H at an interstitial site in amorphous In-Sb oxide (In:Sb = 5:1 at. ratio); HISS (remark: a learned potential made the glass; not checked against measurements; only 4 of 12 sites gave a value; a larger cell would probably lower r2SCAN's barrier at most sites); standard deviation among sites of the lowest single-hop barrier for hydrogen hopping from a metal to a hydroxyl, charge state -1 0.10 eV